First-principles data

- S substituted at Co sites of the B20 CoSi(001)/bcc Ta(110) coincidence interface, most stable site, one solute atom per 1.15 nm², matched at 6:15 surface cells, rotated by 1°, Ta strained by 2.7% and -3.2%: r2SCAN (remark: an idealized interface, with no sites tried inside the Ta; r2SCAN probably overstates its magnetism; a lower, rearranged form isn't counted; the host has moments that may be an artifact; the interface was relaxed in a higher electronic state) distance between the sulfur solute and its closest cobalt neighbor 2.17 Å, distance between the sulfur solute and its closest tantalum neighbor 2.36 Å, distance between the sulfur solute and its closest silicon neighbor 2.54 Å, Bader charge of solute S -1.27 e, S solute Voronoi volume 13.8 Å3